Calculated properties

| Formula | Symmetry | System | Theory | Remark | Result |
|---|---|---|---|---|---|
| HZO | Pc | Mg_Hf–Ti_Hf, polar orthorhombic phase, Hf and Zr in alternate (001) planes, charge -1, spin 1/2, about C1 symmetry, nucleus: Ti with 7 O at 1.78 to 2.57 Å, part of the defect, 3.8 Å from the atom with the most spin | HSE06 hybrid DFT | not checked against measurements; this charge is never the stable one | ⁴⁷Ti quadrupolar coupling constant -31.3 MHz; asymmetry parameter η 0.78 |
| hydroxylated α-Al2O3(0001) surface with 15.3 bridging OH groups per nm² | - | band of the bend of OH bonded to two Al (the 2nd highest in wavenumber of 4 such; one mode per cell) at the reacting site after the step O-SiMe3* + ZnEt2 → O-ZnEt* + SiMe3Et (earlier: SiMe3(NMe2) binds at O-H and loses NMe2 as HNMe2), A_cell = 1.4 nm² | r²SCAN+rVV10 | not checked against measurements; the product may have lower forms | infrared intensity per cell for polarization perpendicular to the surface 33 km/mol |
| Ag on Ir's site in amorphous Ir45Ta55 | - | mean over sites | r2SCAN meta-GGA | a learned potential made the glass | Bader effective charge of Ag, positive for electron loss -0.48 e; atomic volume of Ag from Bader analysis 16.1 Å³; Ag magnetic moment 0 μB; distance between Ag and the closest atom 2.66 angstrom |
| Ti3AlC–monoclinic HfO2–Ti3AlC junction with all three layers (001)-oriented | - | O atom (bonded to 2 Hf at 1.92 to 2.12 Å and 1 Mg at 1.95 Å; bonded to the added Mg; 3.4 Å into the monoclinic HfO2(001) from the electrode's outer plane) at Mg on Hf's site (2.9 Å into the monoclinic HfO2(001) from the electrode's outer plane) in a stack | LAK ΔSCF on r²SCAN geometries | atoms' shifts narrowly missed their lab check; one small model of the interface; the stack's own moments are left out; the oxide's binding energies are probably too high | Fermi-level-referenced O 1s binding energy (calibrated with one measured line) 531.03 eV |